Computed values

Experimentally, bulk LaSb (NaCl type, Fm-3m) has a band gap of 0 eV (a metal, no gap). At the HSE06 level, the (110) surface of LaSb (space group P4/mmm) (14.6 Å film) shows a calculated band-gap energy of 0.0 eV.
At the r2SCAN+D3(BJ) level, a sheet of TeO3 (space group C2/m) (2 layers) shows a valence band maximum below the vacuum level of 9.6 eV.
At the PBEsol level, orthorhombic NiPtFe₂Mn₂ (space group #38) (remark: doubtful) shows a magnetization M of 0.2 μB/atom.
According to HSE06, the (001) surface plane of tetragonal Nb₂Ti₃ (space group #139) (t_film = 21.8 Å) has a calculated band-gap energy of 0.0 eV.
At the r2SCAN+SOC level, Hg substituting for Ga in Ni3Zn3Ga (space group R-3m) (1 in 4) shows a ΔE_sub of 1.0 eV.
At the r2SCAN level, a (112̄0) thin film of Bi₂AuAs (thickness t ≈ 10 Å (ordered-cell indices), Ni substitution at the outermost Au sites) shows a work function of 4.5 eV.
At the r2SCAN level, the (101̄0) surface plane of hexagonal InTi₆Sb₂ (space group #189) (t_film = 6.3 Å) shows a surface energy of 1.6 J m⁻².
According to MACE-MPA-0 (machine-learned potential), a Br_P center in cadmium germanium phosphide chalcopyrite (1 of 16 replaced) has a ΔE_sub of 0.0 eV.